First-principles data

With PBEsol+SOC, we obtain for Si_Zn in wolframite-type WZnO4 (1 out of 4) (remark: doubtful: the moment doesn't fit the electron count, so bands are partly filled on this k-mesh) a net spin magnetic moment per cell of 1.727 μ_B, a largest local magnetic moment (spin contribution) of 0.567 μ_B and a maximum absolute site-resolved orbital moment m_orb of 0.058 μ_B.

Calculations on Zr_V (next to 4 Al, 1 Mn and 9 V) in AlMnV4 (P4/mmm) (1 out of 16) with r2SCAN yield a N(E) within ~0.4 eV of EF of 0.991 states/eV per atom.

Calculations on Br substituting for O (2-fold site) in wolframite-type InVO4 (P2/c) (1 in 16) with HSE06 yield a cell length a of 5.072 angstrom, a lattice constant b of 6.139 angstrom, a c lattice constant of 5.025 angstrom, an average nearest-neighbor distance at the doped site of 2.517 angstrom and a volumetric strain based on volume per atom of 14.71 %.

With r2SCAN, we obtain for neutral Cu_Si in CuAg2SiS4 (I-4) (32 atoms per supercell, pure elements as reference) an E_f of 2.61 eV.

Calculations on In3VO6 (R3) with r2SCAN yield a largest local magnetic moment (spin contribution) of 1.840 μ_B, a median optical transition energy E_med of 6.991 eV and a mixing energy relative to In2O3 and V2O3 in the R-3c structure of 37.20 meV atom⁻¹.

Calculations on Ge substituting for Si (site 2 of 2) in PdSi3P4 (I-42m) (1 in 12) with PBEsol yield a substitution energy E_sub of 0.32 eV.

With MS-B86bl, we obtain for Mn_Al in purple plague (Al2Au) (Fm-3m) (1 out of 16) a N(E) within ~0.4 eV of EF of 0.324 states/eV per atom, a spin polarization near the Fermi level of -2.42 %, a net spin magnetic moment per cell of 4.124 μ_B and a largest local magnetic moment (spin contribution) of 4.087 μ_B.

With B3PW91, we obtain for Al4InCuO8 (F-43m) (remark: doubtful) a computed max. energy gap near EF of 1.898 eV.

With HSE06, we obtain for PtSnO4(100) (Cmmm) (6.5 Å thick film) a computed VBM–CBM gap of 1.76 eV.

Calculations on neutral V_O (next to 5 Mg and 1 Zn) in ZnMgO2 (P2/m) (32-site supercell) with r2SCAN yield a mean outward relaxation of the nearest neighbours around the defect of -0.018 angstrom and a maximum host-atom displacement of 0.513 angstrom.

Calculations on Zn4MgS3Te2(11-20) (R3m) (8.0 Å thick film) with HSE06 yield a mean nearest-neighbour distance of 2.402 angstrom, a separation of the film's two opposite outermost atomic planes of 7.370 angstrom and a smallest interatomic separation of 2.259 angstrom.

With HSE06, we obtain for HfTi3CrN4 (Cm) a N(E) within ~0.4 eV of EF of 0.302 states/eV per atom, a spin polarization near the Fermi level of -24.54 % and a largest local magnetic moment (spin contribution) of 2.480 μ_B.

Calculations on Bi2SrO6(11-20) (P-31m) (11.2 Å thick film) with r2SCAN yield a conduction band minimum below the vacuum level of 6.02 eV.

Calculations on chalcopyrite CdSiAs2 with HSE06 yield a computed max. energy gap near EF of 1.508 eV and a computed HOMO-LUMO gap of 1.508 eV. Experiment gives it a band gap of 1.52 eV.

Calculations on L12 Tl3Yb(111) (5.4 Å thick film) with r2SCAN yield a surface energy of 0.47 J/m².

With r²SCAN+D3(BJ), we obtain for Nb substituting for Hf (site 1 of 2) in Hf4TaSe10 (P-1) (1 in 8) a cell length a of 3.662 angstrom, a lattice constant b of 8.884 angstrom, a c lattice constant of 11.52 angstrom, an average distance from the dopant site to its 6 nearest neighbors of 2.626 angstrom and a volumetric strain based on volume per atom of -1.603 %.

With PBEsol, we obtain for neutral V_Sr (3-fold site) in BiSr5As2 (I4/mcm) (32 atoms per supercell, pure elements as reference) an E_f of 1.75 eV.

Calculations on the (11-20) surface of ScSe (P-6m2) (12.6 Å film) with HSE06 yield a work function Φ of 3.21 eV.

With HSE06, we obtain for Mg2TeO5 (C2/c) (remark: doubtful: it includes the strain energy of another functional's geometry) a formation energy per atom of -2.02 eV atom⁻¹.

With HISS, we obtain for AgAu8Pd2 (C2/m) a computed VBM–CBM gap of 0.00 eV.

With r2SCAN, we obtain for a neutral N vacancy in Ca2CoPtN (P4/mmm) (30-atom cell) (remark: doubtful) a mean outward relaxation of the nearest neighbours around the defect of -0.174 angstrom and a maximum host-atom displacement of 0.174 angstrom.

With rMS-RPBEl, we obtain for Ti3AsSe3(11-20) (P63/m) (9.8 Å thick film) (remark: doubtful: it includes the strain energy of another functional's geometry) a surface energy of 0.87 J/m².

With r²SCAN+D4, we obtain for Bi_Si in HP3-SiS2 (1 out of 16) a computed max. energy gap near EF of 1.725 eV and a computed HOMO-LUMO gap of 0.300 eV.

With HSE06, we obtain for Bi_Ge in AlNb4GeC2 (P-6m2) (doped with 11.1% bismuth) a N(E) within ~0.4 eV of EF of 0.316 states/eV per atom.

Calculations on Ga4Au2AgCuO8 (C2/m) with PBE0+SOC yield a computed VBM–CBM gap of 2.24 eV.

Calculations on Te_Se (site 3 of 3) in CdCu2GeSe4 (Pmn21) (1 out of 16) with r²SCAN+rVV10 yield a computed max. energy gap near EF of 0.244 eV and a computed HOMO-LUMO gap of 0.213 eV. Measurements on undoped CdCu2GeSe4 (wurtz-stannite, Pmn21) find a band gap of 1.2 eV (300 K, direct).

With r²SCAN+SOC, we obtain for InCdTlBr6 (P312) (remark: doubtful: it includes the strain energy of another functional's geometry) a formation energy per atom of -1.12 eV atom⁻¹.

Calculations on AuSc(110) (Pm-3m) (19.0 Å thick film) with r2SCAN yield a surface energy of 1.24 J/m².

With HSE12, we obtain for the (001) surface of Y6CoCu5 (Immm) (21.6 Å film) (remark: doubtful: it includes the strain energy of another functional's geometry) a surface energy of 1.12 J/m².

Calculations on Li2TlI3 (P-4m2) with HISS yield a mh* (harmonic average over directions) of 0.828 mₑ, a GH of 5.86 GPa, a modulus of elasticity (Hill average) of 15.80 GPa, an elastic stiffness constant C11 of 30.41 GPa, an elastic stiffness constant C12 of 8.07 GPa and an elastic stiffness constant C13 of 12.68 GPa.

With r2SCAN, we obtain for Cd_Ga in Ga4Pt5Ba2 (Fmmm) (1 out of 12) a N(E) within ~0.4 eV of EF of 0.359 states/eV per atom.

Calculations on the (100) surface of KMnSb (P4/nmm) (11.4 Å film) with PBEsol (remark: not the ground state) yield a N(E) within ~0.2 eV of EF of 0.686 states/eV per atom, a spin polarization near the Fermi level of -6.30 % and a largest local magnetic moment (spin contribution) of 3.693 μ_B.